Q: What does DFT (LDA) give for ThCr2Si2-type NpCo2Si2 (remark: not the ground state)?
A: The cell volume per atom is 13.7 A^3/atom.

Q: What does DFT-PBEsol give for LiZn2ScO4 in Ama2?
A: The cell volume per atom is 12.0 A^3/atom.

Task: estimate the MACE-MPA-0 (machine-learned potential) result for HfTi2Se6 in C2/m (-2.4% equibiaxial strain in (001), other strain components zero).
Answer: E_strained − E_unstrained 9.782 meV per atom and direction-averaged in-plane stress σip (positive for tension) -2.841 GPa

Q: What does DFT-r2SCAN give for hcp Al (under 5 GPa pressure)?
A: The density of electronic states g(E) within roughly 0.2 eV on either side of the Fermi level is 0.375 states/eV per atom, the average vF is 14.92 10⁵ m/s and the enthalpy referenced to the body-centred cubic phase is -81.64 meV per atom.

Q: What does DFT-PBEsol give for Cr4Mg2CAs in P-3m1?
A: The calculated electronic band gap is 0.00 eV.

Q: What does AM05+SOC give for LaNi2TaO6 in R3?
A: The net magnetic moment μ is 0.00 μB per atom.

Q: What does RPA@r2SCAN give for TaAsSe in P4/nmm?
A: The ΔHf is -0.29 eV atom⁻¹.

Q: What does DFT-PBEsol give for Ru3NiAl4 in Cmmm (+1.6% strain applied along the [001] axis)?
A: The cell volume per atom is 12.9 A^3/atom.